Computed values

W2Ru3Co3 (P-6m2), V substituting for W (site 2 of 2), 1 in 6 by hybrid DFT (HSE06) -> density of states within about 0.4 eV of the Fermi energy 0.473 states/eV per atom
Ir<sub>2</sub>NbTiY (No. 119), nickel-on-iridium substitution (Ni<sub>Ir</sub>), 1 in every 10 substituted by DFT (r2SCAN) -> density of states within about 0.4 eV of the Fermi energy 0.644 states/eV per atom